Simulation summary

Compound, Space group, Method, Result
NiCu₆GeS₈, No. 216, r2SCAN meta-GGA, "electrons per atom (filled shells, Cu 3d) 9.6; band centre from the Fermi level (filled shells, Cu 3d) -2.49 eV; electrons per atom (filled shells, Ni 3d) 8.5; band centre from the Fermi level (filled shells, Ni 3d) -2.49 eV; electrons per atom (filled shells, Ge 4s) 1.2; band centre from the Fermi level (filled shells, Ge 4s) -10.67 eV"
IrHfBa₂O₆, No. 225, r2SCAN meta-GGA, volume 13.7 Å³/atom
KAc₂IO₈, No. 10, r²SCAN shifted to the HSE06 gap, refractive index at 589 nm (nearly perpendicular to the ab plane) 1.91; refractive index at 589 nm (at 6° from a) 1.92; refractive index at 589 nm (along b) 1.92
CaCd2IrO6, P21/c, r2SCAN meta-GGA, formation energy -1.49 eV/atom
Zn₄Ca, No. 139, r2SCAN meta-GGA, field gradient Vzz (Ca) -0.94 ×10²¹ V/m²; field gradient's asymmetry (Ca) 0.00; quadrupole coupling size (Ca) 0.923 MHz; highest NQR line (Ca) 0.198 MHz; field gradient Vzz (Zn) 3.15 ×10²¹ V/m²; field gradient's asymmetry (Zn) 0.43
CaRh2Ga, P63/mmc, r2SCAN meta-GGA, resistivity times mean free path along worst axis 26.9 ×10⁻¹⁶ Ω m²
Ge₂B₂O₅, No. 1, r2SCAN meta-GGA, shear modulus 31.6 GPa; Young's modulus 78.1 GPa; Poisson ratio 0.24; density 3.73 g/cm³; hydrostatic bulk modulus 47.1 GPa; universal anisotropy index 2.4
CuBi₂F₁₂, No. 2, r²SCAN+rVV10, bulk modulus 29 GPa
PtCa₃Sr, No. 5, r2SCAN meta-GGA, states at Fermi level with spin-orbit coupling 0.58 per eV per atom
CoZnF₄, No. 14, HSE06 hybrid DFT, sizes of the largest moments within atomic spheres (Co) 2.65 μB
VCs₂Te₂S, No. 12, r²SCAN+rVV10 shifted to the HSE06 gap, theoretical onset above band gap 0.08 eV; onset of direct absorption at 10 per μm 2.50 eV; direct absorption at 589 nm 0.60 per μm; efficiency of an ideal solar cell 0.5 μm thick by direct absorption 16.3 %
WV₂S₆, No. 12, r²SCAN+rVV10, nearest neighbours (V–S) 2.31 Å; nearest neighbours (W–S) 2.41 Å
Hf₃PTe₃, No. 214, r2SCAN meta-GGA, "electrons per atom (filled shells, Te 5p) 4.4; band centre from the Fermi level (filled shells, Te 5p) -3.36 eV"
AgFr₂F₈, No. 139, HSE06 hybrid DFT, sizes of the largest moments within atomic spheres (Ag) 0.38 μB; sizes of the largest moments within atomic spheres (F) 0.23 μB
Mo₂FeS₄, No. 15, r2SCAN meta-GGA, elastic constant (C46) 17.3 GPa
BiGaIn₃, No. 11, r²SCAN+rVV10, unscreened plasma energy of free electrons 4.96 eV; least unscreened plasma energy over polarisations 4.57 eV; lowest plasmon 11.81 eV; plasmonic quality −ε1/ε2 at 633 nm 0.74; sunlight absorbed by an opaque piece 22 %; daylight through a 10 nm film 10 %
SrLaVO4, Cc, r²SCAN+U, "electrons per atom (filled shells, La 5d) 1.2; band centre from the valence band top (filled shells, La 5d) -4.30 eV; electrons per atom (filled shells, La 4f) 0.2; band centre from the valence band top (filled shells, La 4f) -3.42 eV; electrons per atom (filled shells, V 3d) 3.1; band centre from the valence band top (filled shells, V 3d) -2.59 eV"
Zn₂Ag₃, No. 15, r2SCAN meta-GGA, nearest neighbours (Zn–Zn) 2.72 Å; nearest neighbours (Ag–Zn) 2.73 Å
PuBiTl₂S₄, No. 10, r²SCAN+rVV10 shifted to the HSE06 gap, refractive index at long wavelengths 2.94; electronic permittivity 8.63; refractive index at 589 nm 3.30; birefringence at long wavelengths 0.069; birefringence at 589 nm 0.091; onset of direct absorption at 1 per μm 1.94 eV
AuNiMn, No. 63, r2SCAN meta-GGA, bulk modulus 147 GPa
Cu₂ErGe₂, No. 139, r2SCAN meta-GGA, unscreened plasma energy of free electrons 4.74 eV; least unscreened plasma energy over polarisations 4.34 eV; lowest plasmon 16.50 eV; interband onset 0.34 eV; plasmonic quality −ε1/ε2 at 633 nm 0.12; sunlight absorbed by an opaque piece 44 %
La₄PNTe₂, No. 10, r²SCAN+rVV10, field gradient Vzz (P) 0.63 ×10²¹ V/m²; field gradient's asymmetry (P) 0.22; field gradient Vzz (N) -0.66 ×10²¹ V/m²; field gradient's asymmetry (N) 0.10; quadrupole coupling size (N) 0.325 MHz; highest NQR line (N) 0.252 MHz
Cs6Au2Br3Cl, C2/m, r²SCAN+rVV10, volume 45.6 Å³/atom
Rh2HfIn, P4/mmm, r2SCAN meta-GGA, nearest neighbours (Rh–Hf) 2.78 Å; nearest neighbours (Rh–In) 2.82 Å
Pu₂InRbBr₈, No. 10, r²SCAN+rVV10 shifted to the HSE06 gap, theoretical onset above band gap 0.24 eV; onset of direct absorption at 10 per μm 4.98 eV; direct absorption at 589 nm 0.00 per μm; efficiency of an ideal solar cell 0.5 μm thick by direct absorption 5.9 %
Al₂IrHf₆, No. 189, r2SCAN meta-GGA, interband ε2 (3 eV) 16; interband ε2 (5 eV) 11
Ga₂LiSbO₆, No. 15, r²SCAN shifted to the HSE06 gap, onset of direct absorption at 1 per μm 3.98 eV; theoretical onset above band gap 0.14 eV; onset of direct absorption at 10 per μm 5.08 eV; direct absorption at 589 nm 0.00 per μm; efficiency of an ideal solar cell 0.5 μm thick by direct absorption 0.1 %
ZnPt₃Ti₂, No. 12, r2SCAN meta-GGA, elastic constant (C44) 144 GPa; elastic constant (C55) 78.7 GPa; elastic constant (C66) 112 GPa; elastic constant (C15) -3.3 GPa; elastic constant (C25) 14.5 GPa; elastic constant (C35) -19.3 GPa
Ce₂Se₃O₉, No. 62, r²SCAN+U, "electrons per atom (filled shells, Ce 5d) 1.0; band centre from the valence band top (filled shells, Ce 5d) -5.01 eV; electrons per atom (filled shells, Ce 4f) 1.2; band centre from the valence band top (filled shells, Ce 4f) -0.23 eV; electrons per atom (filled shells, Se 4p) 2.0; band centre from the valence band top (filled shells, Se 4p) -6.60 eV"
KAg5F6, C2/m, r2SCAN meta-GGA, nearest neighbours (Ag–F) 2.26 Å; nearest neighbours (K–F) 2.55 Å
Ba2Rh2Sn2N, C2/m, r2SCAN meta-GGA, permittivity at 633 nm (ε1) -0.02; permittivity at 633 nm (ε2) 12
CoMoNb₂, No. 123, r2SCAN meta-GGA, interband ε2 (3 eV) 23; interband ε2 (5 eV) 13